Calculations on Zn2Cu3Fe3 (P4/mmm) with r²SCAN yield a D_calc of 8.37 g/cm3, an E_hull (compound itself excluded from the hull) of 61 meV/atom, a cohesive energy Ec of 3.58 eV per atom and a DOS at EF of 0.43 per eV per atom.

With GGA-PBEsol, we obtain for Zn2AuInTe4 (I-42m) (temperature: 300) a κ_lat,c (300 K, BTE, PBEsol) of 1.56 W/(m·K).

With r²SCAN, we obtain for Co7As (P-6m2) a total magnetic moment per atom of 1.50 μ_B/atom.

With r²SCAN, we obtain for CuBiS (P1) a bulk elastic modulus of 37 GPa.

Calculations on strontium cyanate (R3c) with r2SCANh yield an ion-clamped dielectric constant of 2.94, a lowest zone-center optical phonon frequency of 39 cm-1 and a max. Gamma-point phonon frequency (incl. LO/TO splitting) of 1632 cm-1.

With r2SCAN+D4, we obtain for titanium(IV) selenide (R-3m) (wavelength: 700, thickness: 10) (remark: only rough, in a semimetal) a ratio of the two largest principal plasma energies (smaller/larger) of 1.

Calculations on MnCu7 (C2/m) with r²SCAN yield a heat of formation of -0.02 eV per atom.

With Ziman's formula (on r2SCAN's electron-phonon coupling, with PBEsol's spin-orbit correction), we obtain for AlPt2 (Fm-3m) (spin-orbit: if heavy) a r2SCAN phonon-limited temperature coefficient of resistivity α at 300 K with any correction for spin-orbit coupling of 0.358 % per K.

With r2SCAN+rVV10, we obtain for an InBiTe2(10-14) slab (R-3m) a workfunction of 4.04 eV.

With HSE, we obtain for Ta3CaON5 (Cmcm) an ion-clamped dielectric constant of 7.96, a lowest zone-center optical phonon frequency of -86 cm-1 and a max. Gamma-point phonon frequency (incl. LO/TO splitting) of 891 cm-1.

With r²SCAN, we obtain for a calcium nickel nitride(102) slab (P42/mmc) (spin polarization neglected) a surface energy of 1.54 J m⁻².

Calculations on kesterite-type copper magnesium tin selenide with r²SCAN yield a volume per atom of 24.0 A^3/atom.